{"formula": "tetragonal VSn", "sg": "I4/mmm, #139", "xc": "PET-OMAD-S (machine-learned potential)", "energy relative to the P6/mmm structure [meV/atom]": 19.64}